Crystal, Space group, Theory, "Electrons per atom (filled shells, Zr 4d)", "Band centre from the Fermi level (filled shells, Zr 4d) [eV]", "Electrons per atom (filled shells, Ni 3d)", "Band centre from the Fermi level (filled shells, Ni 3d) [eV]", "Electrons per atom (filled shells, Rh 4d)", "Band centre from the Fermi level (filled shells, Rh 4d) [eV]"
ZrNiRhCu, Pmmm, DFT-r2SCAN, 3.1, -3.78, 8.9, -2.42, 8.4, -3.52